| compound | system | method | net atomic charge of S from Bader analysis, defect charge state +3 [e] |
|---|---|---|---|
| trigonal yttrium oxyfluoride | S-for-F substitution (SF) | r2SCAN | 1.06 |